rev-vdW-DF2 run on cyclo[CH2CH2CHCHCH] adsorbed on δ-phase Ni2Si(100) with Ni termination (axes b < a < c) finished: shortest bond from adsorbate C to surface Ni = 2.05 Å, longest C-C bond length within the adsorbate = 1.55 Å